First-principles data

Compound; System; Functional; Remark; Result
Ir(111), with a quarter layer of O in fcc hollows (2×2); "surface Ir atom (bonded to 9 Ir, and to N of the adsorbate; 1.1 Å below the adsorbate-free surface's top heavy atom) beside reacted Co(CO)3(NO) (split into C2CoNO3 (on Ir) and CO (on Ir and O)), coverage 0.98 per nm²"; r²SCAN+rVV10; other products may be lower; "shortest bond length Ir-Ir 2.71 Å; longest bond length Ir-Ir 2.80 Å; bond length Ir-N (to the adsorbate) 1.95 Å"
amorphous In-Ga-O with In:Ga = 2:1; O atom (neighbours Ga at 1.98 Å (which has 5 O), In at 2.08 Å (5 O), In at 2.16 Å (6 O)), quenched structure 4, no defects, broadening of 1 eV, energy axis shifted so the ZnO peak matches experiment; r²SCAN with a full core hole; "not checked against measurements; a learned potential made the glass"; "peak cross-section of the O K-edge absorption (1st of 2 peaks) 1.01 Mb; peak cross-section of the O K-edge absorption (2nd of 2 peaks) 0.90 Mb"